DFT results

Iridium replacing ruthenium (next to 4 Al, 6 Ru and 4 Ta) in TaRu$_{5}$Al$_{4}$ in P4/mmm (1 in every 20 substituted) was studied in N12 (remark: doubtful: it includes the strain energy of another functional's geometry), where its substitutional energy equals -0.33 eV.
Phosphorus replacing selenium (next to 1 Cd and 3 Mg) in MgCdZnSe$_{3}$ in P3m1 (1 in every 12 substituted) was studied in GGA-PBEsol, where its substitutional energy equals 2.58 eV.
Cadmium replacing zinc in LaPd$_{4}$ZnAl$_{2}$ in R-3m (1 in every 4 substituted) was studied in OFR2 (remark: doubtful: it includes the strain energy of another functional's geometry), where its substitutional energy equals 0.87 eV.
Within r²SCAN, chromium replacing vanadium in L12 VRh$_{3}$ (1 in every 8 substituted) (remark: doubtful) is found to have a substitutional energy of 1.20 eV.